Calculated properties

compound	space group	case	method	remark	result
Ga2NAs	P3m1	-1.2% biaxial strain in the (0001) plane	r2SCAN meta-GGA	-	unit-cell parameter a 3.558 Å; cell length c 11.98 Å; D$_{calc}$ 5.778 g cm⁻³; average distance from each atom to its closest neighbor 2.110 Å; minimum distance from As to its nearest neighbors 2.317 Å; maximum distance from As to its first-shell neighbors 2.465 Å
NaAg$_4$Sb$_2$	R-3m	-	WC	doubtful: it includes the strain energy of another functional's geometry	formation enthalpy -0.08 eV per atom
HfWSi$_4$	Amm2	-	DFT-LDA	-	calculated bandgap 0.00 eV
Cu2ZnGeTe4	I-42m	+2.4% biaxial strain in the (001) plane	PET-OMat-S (machine-learned potential)	-	V/N 28.5 Å³/atom